First-principles data

ordered BeSnP₁.₅As₀.₅ [C2, #5]
functional: rVV10
volume: 21.1 Å³ per atom

LiScO2 [R-3m]
functional: SevenNet-l3i5+D3(BJ) (machine-learned potential)
remark: without LO-TO splitting
highest Γ-point phonon frequency: 852 1/cm